[r²SCAN+U] NiTc2O8 [P-3], element: Li: avg. E_bind per interstitial Li atom = 2.67 eV, average open-circuit voltage (OCV) for Li insertion = 2.67 V, relative volume change on filling with lithium = -10.8 %, incorporated Li content x (atoms/f.u.) = 1, ΔE vs. competing phases (Li-filled host) = 56 meV/atom
[HSE] PtMo2O8 [Pnnm], element: Li: avg. E_bind per interstitial Li atom = 3.72 eV, average open-circuit voltage (OCV) for Li insertion = 3.72 V, relative volume change on filling with lithium = 28.5 %, computed electronic band gap with the voids filled by Li atoms = 3.49 eV